{"compound": "Zr2PbBaO6", "space_group": "P4/mmm", "method": "DFT-PBEsol", "remark": "doubtful", "formation energy per atom [eV per atom]": -2.94}